Within HSE06, V_O near the interface of m-HfO2 (001) over amorphous SiO2 (6.0 Å into the amorphous SiO2 from interface 1, total charge 0, reaction: Si-Si + HCl → Si-Cl + H-Si) (remark: one path at one site in one model; not checked against measurements) is found to have a transition-state energy relative to the isolated neutral site and gas-phase HCl of 1.84 eV and an EFS − E(site⁰) − E(HCl, gas) of -0.11 eV. Within HSE06, an O vacancy near the interface of SiO2 on Si-strained Si0.75Ge0.25(001) (0.9 Å into the Si0.75Ge0.25 from interface 1, total charge 0, reaction: Si-Si + HCl → Si-Cl + H-Si) (remark: one path at one site in one model; more than one step, with one saddle converged; not checked against measurements) is found to have a transition-state energy relative to the isolated neutral site and gas-phase HCl of 1.42 eV. Within r²SCAN, O-vacancy defect near the interface between GeO2 and Ge(001) (0.6 Å into the amorphous GeO2 from interface 1, total charge 0, reaction: among the atoms of Ge-Ge + HCl, a step that breaks Ge-Ge and O-H and forms Ge-Cl, Ge-O, Ge-H and Ge-O) (remark: one path at one site in one model; a more direct path may be much lower; may include a change elsewhere in the stack; not checked against measurements) is found to have a transition-state energy relative to the isolated neutral site and gas-phase HCl of 1.17 eV.